Computed values

* Ta₄GaB(111) (space group P4/mcc, tetragonal): DFT (r2SCAN) surface energy 3.09 J/m^2